Computed values

compound & symmetry & case & theory & energy measured from that of the Cm ordering with an unlike-pair fraction of 71% [meV per atom] \\
\hline
MgAgAlSe3 & Cm & Cm order with 57% unlike pairs & DFT-r2SCAN & 67.13 \\
AgCdGaTe3 & Cm & Cm chemical order, 57% hetero-pairs & DFT-HSE06 & 2.822 \\